Cu2HgSiS3Se (Cm, No. 8); TM (remark: doubtful); mh* (harmonic average over directions): 0.667 m_e
TaNbO5 (Pm); PBEsol (remark: doubtful); mh* (harmonic average over directions): 2.149 m_e
Sn2H6Cl5SeTa (Cmc21); r2SCAN+D3(BJ); mh* (harmonic average over directions): 3.220 m_e
CsKNaP (P-3m1); LDA (remark: doubtful); mh* (harmonic average over directions): 2.710 m_e
MoWO6 (P4mm), -2.4% uniaxial strain along [110]; r2SCAN (remark: doubtful: two programs disagree under PBEsol); mh* (harmonic average over directions): 2.481 m_e; strain energy: 11.88 meV atom⁻¹
Y4SiO8 (C2/m), at 1.5 GPa; PBEsol (remark: doubtful); mh* (harmonic average over directions): 3.866 m_e
zinc sulfide ZnS (P63mc, No. 186), +2.4% uniaxial strain along [11-20]; PBEsol; mh* (harmonic average over directions): 0.506 m_e; strain energy: 3.031 meV atom⁻¹; uniaxial tensile stress (negative in compression): 2.145 GPa [lab value: unstrained ZnS (phase not stated): hole mass 0.57 m_e (weighted average)]
lanthanum iridium hydride LaIrH6 (R-3m, No. 166); PBEsol+SOC; mh* (harmonic average over directions): 0.417 m_e
HgMg4S3Se2 (Imm2); PBEsol; mh* (harmonic average over directions): 0.568 m_e
Bi2Te3O10 (C2/c, No. 15), -0.75% biaxial strain in the (001) plane; r2SCAN; mh* (harmonic average over directions): 1.679 m_e; strain energy: 0.572 meV atom⁻¹; mean in-plane stress σ∥ (positive = tensile): -0.473 GPa
hafnium tin nitride Hf5SnN8 (F-43m, No. 216); r2SCAN; mh* (harmonic average over directions): 0.600 m_e; G_VRH: 108.6 GPa; polycrystalline Young's modulus (Hill): 279.9 GPa; elastic tensor component C11: 332.5 GPa; elastic tensor component C12: 165.1 GPa
orthorhombic BaSi2, +1.2% biaxial strain in the (100) plane; r2SCAN; mh* (harmonic average over directions): 0.535 m_e; strain energy: 1.510 meV atom⁻¹; mean in-plane stress σ∥ (positive = tensile): 0.726 GPa
ZrGe2Si3N8 (Pm); r2SCAN (remark: doubtful); mh* (harmonic average over directions): 1.443 m_e
calcium magnesium telluride Ca4MgTe5 (R-3m, No. 166), at 6 GPa; r2SCAN; mh* (harmonic average over directions): 0.348 m_e
indium gallium magnesium oxide InGaMgO4 (R3m, No. 160), +1.6% biaxial strain in the (0001) plane; revTPSS (remark: doubtful); mh* (harmonic average over directions): 2.551 m_e
C14H12N2O4 (P-1, No. 2); sX-LDA (remark: doubtful); mh* (harmonic average over directions): 3.676 m_e
RuAsSe (P21, No. 4); GLLB-SC; mh* (harmonic average over directions): 0.819 m_e
Mn2GeBr6 (P-31c, No. 163); HLE16 (remark: doubtful); mh* (harmonic average over directions): 5.054 m_e
magnesium molybdenum oxide Mg2MoO5 (Cmcm, No. 63), at 10 GPa; TASK; mh* (harmonic average over directions): 1.611 m_e
AgAlHBr3 (P1, No. 1); HSE06 (remark: doubtful); mh* (harmonic average over directions): 2.033 m_e
calcite-type AlBO3 (R-3c); PBEsol; mh* (harmonic average over directions): 1.253 m_e
cubic perovskite KTaO3, -1% biaxial strain in the (110) plane; r2SCAN-L (remark: doubtful); mh* (harmonic average over directions): 1.540 m_e
Al2CS (P-4m2, No. 115); PBEsol; mh* (harmonic average over directions): 0.453 m_e; G_VRH: 66.35 GPa; polycrystalline Young's modulus (Hill): 167.6 GPa; elastic tensor component C11: 245.3 GPa; elastic tensor component C12: 26.31 GPa
Li2BiSbS2Cl4 (Amm2, No. 38); r2SCAN; mh* (harmonic average over directions): 2.039 m_e
indium vanadium oxide InVO4 (Cmcm, No. 63), +2% biaxial strain in the (001) plane; PBEsol (remark: doubtful); mh* (harmonic average over directions): 1.957 m_e
PbZn3SSe3 (Pmm2), +1% uniaxial strain along [010]; PBEsol (remark: doubtful); mh* (harmonic average over directions): 0.451 m_e
ordered Ba0.25Sr0.75ZrO3 (P-42m, No. 111), +0.5% biaxial strain in the (001) plane; r2SCAN (remark: doubtful); mh* (harmonic average over directions): 2.800 m_e
Cs3MoO3Br3 (R3, No. 146); PBEsol; mh* (harmonic average over directions): 1.477 m_e
BaBiLiSSe2 (Cmcm, No. 63); r2SCAN; mh* (harmonic average over directions): 0.382 m_e
SrZrBiSbO8 (Cm, No. 8); AM05; mh* (harmonic average over directions): 2.669 m_e
AlGaS2Se (Cmc21, No. 36), +0.8% biaxial strain in the (010) plane; rev-vdW-DF2; mh* (harmonic average over directions): 0.600 m_e; strain energy: 1.172 meV atom⁻¹; mean in-plane stress σ∥ (positive = tensile): 1.219 GPa
LiNbO3-type ZnGeO3 (R3c), at 3 GPa; TASK; mh* (harmonic average over directions): 2.074 m_e